Calculated properties

DFT (LDA) predicts that Fe1 Mn1 (#221) (remark: doubtful: it includes the strain energy of another functional's geometry) has a heat of formation of 0.2 eV atom⁻¹.
SCAN gives Ca1 F6 Ge1 (#163) (remark: doubtful: it includes the strain energy of another functional's geometry) a heat of formation of -3.3 eV atom⁻¹.
r2SCAN+D4 gives Ga2AlN2P (Imm2) a heat of formation of -0.7 eV atom⁻¹.
r2SCAN+D3(BJ)-ATM gives C2 Mg1 N2 Se2 (#14) a heat of formation of -0.1 eV atom⁻¹.
r2SCAN+SOC predicts that Cu1 Ru1 Sc2 (#225) has a heat of formation of -0.5 eV atom⁻¹.
revTPSS predicts that Ba1 Ni1 O5 Pd1 Y1 (#99) (remark: doubtful: it includes the strain energy of another functional's geometry) has a heat of formation of -1.9 eV atom⁻¹.
DFT-r2SCAN predicts that Cr4HfSe8 (P-3m1) (remark: doubtful: it includes the strain energy of another functional's geometry) has a heat of formation of -0.9 eV atom⁻¹.
PET-OMat-S (machine-learned potential) predicts that ordered LaTe0.5S0.5 (#166) has a heat of formation of -1.9 eV atom⁻¹.